At the r2SCAN+rVV10 level, AlN:Sc (8.33 cat%), layered hexagonal structure with the layers fixed flat (-2% biaxial strain relative to the wurtzite phase's (0001) plane, one Al44Sc4N48 SQS cell) (remark: not checked against measurements) shows an energy relative to the wurtzite film of 548.7 meV per formula unit.